{"compound": "CoSe2", "space_group": "C2/m", "system": "at 6 GPa", "expt.": "CoSe2 (phase not stated) at ambient pressure: band gap 0 eV (a metal, no gap)", "method": "hybrid DFT (HSE06)", "theoretical band gap [eV]": 0.00}
{"compound": "VGaMn3Se8", "space_group": "R3m, #160", "method": "DFT (LDA)", "theoretical band gap [eV]": 0.00}
{"compound": "V2La", "space_group": "P6/mmm, #191", "method": "HISS", "remark": "not the ground state; doubtful", "theoretical band gap [eV]": 0.00}
{"compound": "NiLa2Sb", "space_group": "Pnma, #62", "method": "hybrid DFT (HSE06)", "theoretical band gap [eV]": 0.00}
{"compound": "Bi2SbSe4", "space_group": "Imma, #74", "method": "r2SCAN+SOC", "theoretical band gap [eV]": 0.00}
{"compound": "Rh2NpGe2", "space_group": "I4/mmm, #139", "system": "(110) in-plane biaxial strain of +1.5%", "method": "DFT (r2SCAN)", "theoretical band gap [eV]": 0.00}
{"compound": "CdPb4S4Se", "space_group": "R3m", "system": "on the lattice of MgPb4S4Se", "method": "DFT (r2SCAN)", "theoretical band gap [eV]": 0.76}
{"compound": "C4O2Se4", "space_group": "P21/c", "method": "HSE06+D3", "theoretical band gap [eV]": 3.50}